DFT results

We ran r2SCAN+rVV10 on La$_{3}$O$_{3}$Se (R$\bar{3}$, #148) and found that its ΔE$_{f}$ is -3.31 eV/atom.

When Th$_{31}$Ca (Pm$\bar{3}$m, #221) is calculated with DFT-PBEsol, the ΔE$_{f}$ is 0.03 eV/atom.